Calculated properties

Within r2SCAN+rVV10, Pnma Sb2Se3(100) on P-3m1 CaMg2Sb2(0001) is found to have a work of separation per unit area of 0.40 J m-2, a shortest nearest-neighbor distance across the interface of 2.65 Å and an interface dipole potential step ΔV of 0.31 eV.

Within r2SCAN+rVV10, Nb2O5 (110) covered by Ag (111) is found to have a metal–substrate distance of 2.25 Å.

Within r2SCAN+rVV10, YB6 (111) covered by AgMg (110) is found to have an interface separation energy of 1.54 J m-2, a min(W_sep, 2γ_metal) of 1.54 J m-2, a Young–Dupré contact angle of 66 deg and a metal–substrate distance of 1.76 Å.

Pd(001) on SrO-ended SrTiO3(001) (cubic perovskite structure) was studied in r2SCAN+rVV10 with HSE06 band edges, where its Schottky barrier height for electrons equals 1.50 eV.

P4_2/mnm CrO2 (101) on top of I4_1/a SrAu2O4 (110) was studied in r2SCAN+rVV10 with HSE06 band edges (remark: this method failed a lab check: a barrier's change between two metals on one substrate), where its Schottky barrier height for electrons equals 1.59 eV and its Schottky barrier height for holes equals 1.54 eV.

Within r2SCAN+rVV10, the F-43m BeTe (110)/F-43m SiGe (110) heterojunction (remark: not checked against measurements) is found to have an Ev(BeTe) - Ev(SiGe) of -0.67 eV and an Ec(BeTe) - Ec(SiGe) of 0.68 eV.

ZrOs on diamond(110) was studied in r2SCAN with HSE06 band edges (remark: this method failed its lab check), where its Schottky barrier height for electrons equals 4.29 eV and its Schottky barrier height for holes equals 1.01 eV.

CrSiTe3 in bilayer form was studied in r2SCAN+rVV10 (remark: this method failed a lab check: work of separation), where its separation energy per unit area equals 0.274 J m-2.